Calculated properties

compound; case; functional; remark; barrier height from the adsorbed reactant to the transition state [eV]
decomposition of adsorbed SiHOH to adsorbed OH and adsorbed SiH on the Mo(110) surface; -; RPBE//rev-vdW-DF2; -; 0.89
elementary step BHOC(CH3)(CHC(CH3)(O))(ads) → acac(ads) + BH(ads) on the Ru(0001) surface; acac: acetylacetonate; optB88-vdW//rev-vdW-DF2; the same calculation in rev-vdW-DF2 missed its lab check; 1.27